DFT results

Task: estimate the GGA-PBEsol result for YNb2Ru3 in P4/mmm.
Answer: mean density of states in a window of roughly ±0.2 eV centred on E_F 0.903 states/eV per atom

Q: What does AM05 give for Mn2CoPb3 in Cmmm?
A: The net magnetic moment μ is 1.1 μB per atom.